* zincblende aluminum antimonide, +2.25% axial strain along [111] at fixed cross-section: optB88-vdW me* 0.07 m0; vs measured: unstrained AlSb (F-43m): electron mass = 0.3 m_e (approximate)